First-principles data

We ran r²SCAN+rVV10 on a Br atom (bonded to Ge of the surface) of reacted Br2 (split into Br (on Ge) and Br (on Si)) on Si0.5Ge0.5(100)-(2×1), with one H on each dimer atom (coverage 0.82 per nm²) (remark: one random arrangement of the alloy; other products may be lower) and found that its adsorbate–surface Br–Ge bond length is 2.34 angstrom and its vertical distance above the highest heavy atom of the adsorbate-free surface is 1.8 angstrom.